r²SCAN+rVV10 run on antipolar orthorhombic (Pbca) Hf0.5Zr0.5O2 with Sn on 37.5% of the cation sites, stress-free, one quasi-random Sn12Hf10Zr10O64 cell finished: effective coordination number (ECN) of Sn = 6.8, average bond length of Sn = 2.130 Å, effective coordination number (ECN) of Hf = 6.9, average bond length of Hf = 2.135 Å, effective coordination number (ECN) of Zr = 6.8, average bond length of Zr = 2.147 Å